First-principles data

Within r²SCAN, complex of one oxygen vacancy and 2 fluorine atoms near the a-SiO2/a-InGaZnO4 interface (0.8 Å deep in a-InGaZnO4, measured from interface 1) (remark: one site in one model; a lower structure may be missing; not checked against measurements) is found to have an E_B (bound if positive) relative to 2 separate interstitial F atoms at 3.8 Å in a-SiO2, for E_F = E_midgap(a-InGaZnO4) of 3.67 eV and an interstitial-F binding energy (positive if bound) relative to 2 separate F_i 3.8 Å into amorphous SiO2, Fermi energy at the a-InGaZnO4 CBM of 3.67 eV.